First-principles data

single Ir adatom at an A-type step on Ir(111) with 50% In in the edge row, at every other site
functional: transition-state theory on PBEsol with r²SCAN+rVV10's prefactor
remark: the same calculation in r2SCAN+rVV10 missed its lab check on barriers; the adatom is metastable, as it's lower once it enters or rearranges the surface; the added element's arrangement is assumed; the prefactor is assumed, and may be tenfold off
exchange rate per path for step descent at 25 °C: 7.9e+08 s⁻¹
exchange rate per path for step descent at 100 °C: 4e+09 s⁻¹
exchange rate per path for step descent at 250 °C: 2.5e+10 s⁻¹
exchange rate per path for step descent at 400 °C: 7e+10 s⁻¹

single Mn atom adsorbed at an A-type, square-microfaceted step of Ni(111)
functional: transition-state theory on RPBE
remark: the same calculation in r2SCAN+rVV10 missed its lab check on barriers; the prefactor is assumed, and may be tenfold off
exchange rate per path for step descent at 25 °C: 2800 s⁻¹
exchange rate per path for step descent at 100 °C: 170000 s⁻¹
exchange rate per path for step descent at 250 °C: 1.7e+07 s⁻¹
exchange rate per path for step descent at 400 °C: 2.2e+08 s⁻¹

single Hf adatom at a close-packed step of Pt(100)
functional: transition-state theory on PBEsol with r²SCAN+rVV10's prefactor
remark: the same calculation in r2SCAN+rVV10 missed its lab check on barriers; the adatom is metastable, as it's lower once it enters or rearranges the surface; the prefactor is assumed, and may be tenfold off
exchange rate per path for step descent at 25 °C: 480 s⁻¹
exchange rate per path for step descent at 100 °C: 43000 s⁻¹
exchange rate per path for step descent at 250 °C: 7.2e+06 s⁻¹
exchange rate per path for step descent at 400 °C: 1.2e+08 s⁻¹

adsorbed Hf monomer at a type-B step (triangular microfacet) on Ag(111)
functional: transition-state theory on r²SCAN+rVV10
remark: this method missed its lab check on barriers; a lower route may have been missed; the adatom is metastable, as it's lower once it enters or rearranges the surface; the prefactor is assumed, and may be tenfold off; only a scale, as the barrier is under 3 kT
exchange rate per path for step descent at 25 °C: 1.2e+11 s⁻¹
exchange rate per path for step descent at 100 °C: 1.9e+11 s⁻¹
exchange rate per path for step descent at 250 °C: 3.4e+11 s⁻¹
exchange rate per path for step descent at 400 °C: 4.6e+11 s⁻¹

single Pt adatom at a close-packed step of Ta(110)
functional: transition-state theory on RPBE with PBEsol's prefactor
remark: the same calculation in r2SCAN+rVV10 missed its lab check on barriers; the prefactor is assumed, and may be tenfold off
exchange rate per path for step descent at 25 °C: 1.7e-05 s⁻¹
exchange rate per path for step descent at 100 °C: 0.040 s⁻¹
exchange rate per path for step descent at 250 °C: 290 s⁻¹
exchange rate per path for step descent at 400 °C: 40000 s⁻¹

single Ag atom adsorbed at an A-type, square-microfaceted step of Zr(0001)
functional: transition-state theory on r²SCAN+rVV10 with PBEsol's prefactor
remark: this method missed its lab check on barriers; the slab's magnetism may be an artefact; the prefactor is assumed, and may be tenfold off
exchange rate per path for step descent at 25 °C: 3000 s⁻¹
exchange rate per path for step descent at 100 °C: 160000 s⁻¹
exchange rate per path for step descent at 250 °C: 1.6e+07 s⁻¹
exchange rate per path for step descent at 400 °C: 2e+08 s⁻¹

single Al adatom at a close-packed step of Rh(100)
functional: transition-state theory on PBEsol
remark: the same calculation in r2SCAN+rVV10 missed its lab check on barriers; the prefactor is assumed, and may be tenfold off
exchange rate per path for step descent at 25 °C: 1.1e-07 s⁻¹
exchange rate per path for step descent at 100 °C: 0.0011 s⁻¹
exchange rate per path for step descent at 250 °C: 37 s⁻¹
exchange rate per path for step descent at 400 °C: 12000 s⁻¹

single Ir adatom at a close-packed step of Nb(110)
functional: transition-state theory on RPBE with PBEsol's prefactor
remark: the same calculation in r2SCAN+rVV10 missed its lab check on barriers; the adatom is metastable, as it's lower once it enters or rearranges the surface; the slab's magnetism may be an artefact; the prefactor is assumed, and may be tenfold off
exchange rate per path for step descent at 25 °C: 400 s⁻¹
exchange rate per path for step descent at 100 °C: 32000 s⁻¹
exchange rate per path for step descent at 250 °C: 4.7e+06 s⁻¹
exchange rate per path for step descent at 400 °C: 7.4e+07 s⁻¹

single Ni atom adsorbed at an A-type, square-microfaceted step of Ti(0001)
functional: transition-state theory on r²SCAN+rVV10 with PBEsol's prefactor
remark: this method missed its lab check on barriers; the prefactor is assumed, and may be tenfold off
exchange rate per path for step descent at 25 °C: 1.9e+08 s⁻¹
exchange rate per path for step descent at 100 °C: 1.3e+09 s⁻¹
exchange rate per path for step descent at 250 °C: 1.2e+10 s⁻¹
exchange rate per path for step descent at 400 °C: 4.1e+10 s⁻¹

single Fe adatom at a close-packed step of Cu(100)
functional: transition-state theory on r²SCAN+rVV10
remark: this method missed its lab check on barriers; the prefactor is assumed, and may be tenfold off
exchange rate per path for step descent at 25 °C: 6000 s⁻¹
exchange rate per path for step descent at 100 °C: 350000 s⁻¹
exchange rate per path for step descent at 250 °C: 3.7e+07 s⁻¹
exchange rate per path for step descent at 400 °C: 4.9e+08 s⁻¹

lone Zn adatom at an A-type step edge on the Zn(0001) surface
functional: transition-state theory on RPBE with r²SCAN+rVV10's prefactor
remark: the same calculation in r2SCAN+rVV10 missed its lab check on barriers; the prefactor is assumed, and may be tenfold off; only a scale, as the barrier is under 3 kT
exchange rate per path for step descent at 400 °C: 4.3e+10 s⁻¹

single Ru atom adsorbed at an A-type, square-microfaceted step of Os(0001)
functional: transition-state theory on RPBE with r²SCAN+rVV10's prefactor
remark: the same calculation in r2SCAN+rVV10 missed its lab check on barriers; the prefactor is assumed, and may be tenfold off
exchange rate per path for step descent at 25 °C: 1.3e-07 s⁻¹
exchange rate per path for step descent at 100 °C: 0.0011 s⁻¹
exchange rate per path for step descent at 250 °C: 31 s⁻¹
exchange rate per path for step descent at 400 °C: 9300 s⁻¹